Computed values

When CuNiLaCa (010) (Amm2) (5.9 Å slab) is calculated with MS0, the E_vac − EF is 3.24 eV.

When Nb4TaGe3 (101) (I4/mcm) (9.1 Å slab) is calculated with hybrid DFT (HSE06), the E_vac − EF is 4.11 eV.

We ran DFT (r2SCAN) on ZnCu6 (11-20) (R-3) (10.1 Å slab) and found that its E_vac − EF is 4.42 eV.

We ran DFT-PBEsol on a (001) thin film of Bi2SnBa (with a thickness of about 9 Å, orientation given in the ordered crystal's own axes) and found that its E_vac − EF is 3.88 eV.